First-principles data

| Formula | Case | Method | Remark | Relative energy with respect to the ferroelectric Pca2_1 film [meV per formula unit] |
|---|---|---|---|---|
| Ba-doped monoclinic HfO2 (P21/c) with Ba on 3.12% of cation sites and charge-compensating vacancies on 1.56% of O sites | in-plane cell vectors of the polar phase's (001) plane scaled by -2% biaxial strain, own orientation of lowest energy, one special quasi-random Hf31BaO63 cell | DFT-PBEsol | not checked against measurements | -34.6 |
| antipolar orthorhombic (Pbca) ZrO2 with Ce on 6.25% of the cation sites | clamped to the polar phase's (111) plane at -3% biaxial strain, in its own lowest orientation, one quasi-random Zr30Ce2O64 cell | HSE06 on r²SCAN+rVV10 geometries | not checked against measurements | -6.0 |
| Hf0.5Zr0.5O2 in the tetragonal P42/nmc phase | in-plane cell vectors of the polar phase's (001) plane scaled by -2% biaxial strain, own orientation of lowest energy, one special quasi-random Hf16Zr16O64 cell | HSE06 on r²SCAN+rVV10 geometries | the same calculation in r2SCAN+rVV10 missed its lab check | 43.1 |
| antipolar Pbca phase of Hf0.5Zr0.5O2 with La substituted on 6.25% of the cation sites and 1.56% of the O sites vacant for charge compensation | in-plane cell vectors of the polar phase's (111) plane scaled by -1% biaxial strain, own orientation of lowest energy, one special quasi-random Hf15Zr15La2O63 cell | r²SCAN+rVV10 | not checked against measurements | -9.0 |
| antipolar orthorhombic (Pbca) ZrO2 | clamped to the polar phase's (001) plane at +1% biaxial strain, in its own lowest orientation | DFT (r2SCAN) | not checked against measurements | -10.9 |
| orthorhombic antipolar ZrO2 (space group No. 61, Pbca) containing germanium on 6.25% of its cation sites | in-plane cell vectors of the polar phase's (111) plane scaled by +1% biaxial strain, own orientation of lowest energy, one special quasi-random Zr30Ge2O64 cell | DFT (LDA) | not checked against measurements | 23.2 |
| antipolar Pbca phase of Hf0.5Zr0.5O2 with Al substituted on 6.25% of the cation sites and 1.56% of the O sites vacant for charge compensation | in-plane cell vectors of the polar phase's (001) plane scaled by -3% biaxial strain, own orientation of lowest energy, one special quasi-random Hf15Zr15Al2O63 cell | DFT (r2SCAN) | not checked against measurements | -59.5 |
| antipolar Pbca phase of ZrO2 with Mg substituted on 3.12% of the cation sites and 1.56% of the O sites vacant for charge compensation | in-plane cell vectors of the polar phase's (001) plane scaled by 0% biaxial strain, own orientation of lowest energy, one special quasi-random Zr31MgO63 cell | DFT-PBEsol | not checked against measurements | -7.2 |
| Y-doped monoclinic Hf0.5Zr0.5O2 (P21/c) with Y on 6.25% of cation sites and charge-compensating vacancies on 1.56% of O sites | in-plane cell vectors of the polar phase's (001) plane scaled by -3% biaxial strain, own orientation of lowest energy, one special quasi-random Hf15Zr15Y2O63 cell | r²SCAN+rVV10 | not checked against measurements | -11.1 |
| Pca2₁ Hf0.5Zr0.5O2 with 3.12% Mg on cation sites, compensated by vacancies on 1.56% of O sites | in-plane cell vectors of the polar phase's (111) plane scaled by -2% biaxial strain, own orientation of lowest energy, one special quasi-random Zr16Hf15MgO63 cell | HSE06 on r²SCAN+rVV10 geometries | not checked against measurements | 0.0 |
| t-ZrO2:Ca (P42/nmc) with 3.12% Ca on the cation sublattice and 1.56% charge-compensating V_O on the O sublattice | in-plane cell vectors of the polar phase's (111) plane scaled by -1% biaxial strain, own orientation of lowest energy, one special quasi-random Zr31CaO63 cell | r²SCAN+rVV10 | this method missed its lab check | 7.2 |
| Pca2₁ Hf0.5Zr0.5O2 with 6.25% Sc on cation sites, compensated by vacancies on 1.56% of O sites | in-plane cell vectors of the polar phase's (111) plane scaled by +3% biaxial strain, own orientation of lowest energy, one special quasi-random Hf15Zr15Sc2O63 cell | DFT (LDA) | not checked against measurements | 0.0 |
| Ce-doped m-Hf0.5Zr0.5O2 (P21/c), 6.25 cat% Ce | in-plane cell vectors of the polar phase's (111) plane scaled by 0% biaxial strain, own orientation of lowest energy, one special quasi-random Hf15Zr15Ce2O64 cell | DFT (r2SCAN) | not checked against measurements; the monoclinic phase is strongly distorted | 25.4 |
| polar orthorhombic (Pca21) HfO2 with Mg on 3.12% of the cation sites and compensating vacancies on 1.56% of the O sites | clamped to the polar phase's (001) plane at -3% biaxial strain, in its own lowest orientation, one quasi-random Hf31MgO63 cell | DFT-PBEsol | not checked against measurements | -60.4 |
| t-HfO2:Ca (P42/nmc) with 3.12% Ca on the cation sublattice and 1.56% charge-compensating V_O on the O sublattice | in-plane cell vectors of the polar phase's (111) plane scaled by -3% biaxial strain, own orientation of lowest energy, one special quasi-random Hf31CaO63 cell | DFT (LDA) | the same calculation in r2SCAN+rVV10 missed its lab check; the tetragonal cell is distorted, and is tetragonal only on average | -27.2 |
| antipolar orthorhombic (Pbca) ZrO2 with Ti on 6.25% of the cation sites | clamped to the polar phase's (001) plane at -2% biaxial strain, in its own lowest orientation, one quasi-random Zr30Ti2O64 cell | DFT (r2SCAN) | not checked against measurements | -24.7 |
| Pca2₁ Hf0.5Zr0.5O2 with 6.25% Ga on cation sites, compensated by vacancies on 1.56% of O sites | in-plane cell vectors of the polar phase's (001) plane scaled by 0% biaxial strain, own orientation of lowest energy, one special quasi-random Hf15Zr15Ga2O63 cell | DFT-PBEsol | not checked against measurements | 0.0 |
| t-Hf0.5Zr0.5O2:Ca (P42/nmc) with 3.12% Ca on the cation sublattice and 1.56% charge-compensating V_O on the O sublattice | in-plane cell vectors of the polar phase's (001) plane scaled by -3% biaxial strain, own orientation of lowest energy, one special quasi-random Zr16Hf15CaO63 cell | DFT (LDA) | the same calculation in r2SCAN+rVV10 missed its lab check | -12.7 |
| HfO2 (Pca2₁) doped with Si at 6.25% of the cation sublattice | in-plane cell vectors of the polar phase's (001) plane scaled by -1% biaxial strain, own orientation of lowest energy, one special quasi-random Hf30Si2O64 cell | DFT (LDA) | not checked against measurements | 0.0 |
| antipolar orthorhombic (Pbca) ZrO2 with Sr on 3.12% of the cation sites and compensating vacancies on 1.56% of the O sites | clamped to the polar phase's (001) plane at -3% biaxial strain, in its own lowest orientation, one quasi-random Zr31SrO63 cell | HSE06 on r²SCAN+rVV10 geometries | not checked against measurements | -74.1 |
| t-Hf0.5Zr0.5O2:Gd (P42/nmc) with 6.25% Gd on the cation sublattice and 1.56% charge-compensating V_O on the O sublattice | in-plane cell vectors of the polar phase's (111) plane scaled by +2% biaxial strain, own orientation of lowest energy, one special quasi-random Hf15Zr15Gd2O63 cell | HSE06 on r²SCAN+rVV10 geometries | the same calculation in r2SCAN+rVV10 missed its lab check; the tetragonal cell is distorted, and is tetragonal only on average | 8.0 |
| antipolar Pbca phase of HfO2 | 0% biaxial strain relative to the polar phase's (111) plane, lowest-energy orientation for this phase | DFT (r2SCAN) | not checked against measurements | -15.3 |
| Pca2₁ ZrO2 with 6.25% Sc on cation sites, compensated by vacancies on 1.56% of O sites | in-plane cell vectors of the polar phase's (111) plane scaled by +2% biaxial strain, own orientation of lowest energy, one special quasi-random Zr30Sc2O63 cell | DFT-PBEsol | not checked against measurements | 0.0 |
| orthorhombic antipolar Hf0.5Zr0.5O2 (space group No. 61, Pbca) containing silicon on 6.25% of its cation sites | in-plane cell vectors of the polar phase's (001) plane scaled by -3% biaxial strain, own orientation of lowest energy, one special quasi-random Hf15Zr15Si2O64 cell | DFT (r2SCAN) | not checked against measurements | -9.7 |
| Ti-doped orthorhombic Pbcn HfO2 with 6.25% of cation sites doped | in-plane cell vectors of the polar phase's (001) plane scaled by -3% biaxial strain, own orientation of lowest energy, one special quasi-random Hf30Ti2O64 cell | r²SCAN+rVV10 | not checked against measurements | -28.3 |
| Ti-doped m-Hf0.5Zr0.5O2 (P21/c), 6.25 cat% Ti | in-plane cell vectors of the polar phase's (111) plane scaled by +2% biaxial strain, own orientation of lowest energy, one special quasi-random Hf15Zr15Ti2O64 cell | DFT (r2SCAN) | not checked against measurements | -15.8 |
| Pca2₁ ZrO2 with 6.25% Al on cation sites, compensated by vacancies on 1.56% of O sites | in-plane cell vectors of the polar phase's (111) plane scaled by 0% biaxial strain, own orientation of lowest energy, one special quasi-random Zr30Al2O63 cell | DFT (r2SCAN) | not checked against measurements | 0.0 |
| antipolar Pbca phase of ZrO2 with Ba substituted on 3.12% of the cation sites and 1.56% of the O sites vacant for charge compensation | in-plane cell vectors of the polar phase's (111) plane scaled by +3% biaxial strain, own orientation of lowest energy, one special quasi-random Zr31BaO63 cell | r²SCAN+rVV10 | not checked against measurements | 6.0 |
| Pca2₁ ZrO2 with 6.25% Y on cation sites, compensated by vacancies on 1.56% of O sites | in-plane cell vectors of the polar phase's (111) plane scaled by -3% biaxial strain, own orientation of lowest energy, one special quasi-random Zr30Y2O63 cell | DFT (r2SCAN) | not checked against measurements | -1.3 |
| t-HfO2:Sr (P42/nmc) with 3.12% Sr on the cation sublattice and 1.56% charge-compensating V_O on the O sublattice | in-plane cell vectors of the polar phase's (111) plane scaled by +2% biaxial strain, own orientation of lowest energy, one special quasi-random Hf31SrO63 cell | HSE06 on r²SCAN+rVV10 geometries | the same calculation in r2SCAN+rVV10 missed its lab check; the tetragonal cell is distorted, and is tetragonal only on average | 20.1 |
| orthorhombic antipolar Hf0.5Zr0.5O2 (space group No. 61, Pbca) containing germanium on 6.25% of its cation sites | in-plane cell vectors of the polar phase's (111) plane scaled by +2% biaxial strain, own orientation of lowest energy, one special quasi-random Hf15Zr15Ge2O64 cell | r²SCAN+rVV10 | not checked against measurements | 36.5 |
| tetragonal P42/nmc ZrO2 with Y and Nb substituting 6.25% and 6.25% of the cations, respectively | in-plane cell vectors of the polar phase's (001) plane scaled by -2% biaxial strain, own orientation of lowest energy, one special quasi-random Zr28Y2Nb2O64 cell | DFT-PBEsol | the same calculation in r2SCAN+rVV10 missed its lab check | -0.8 |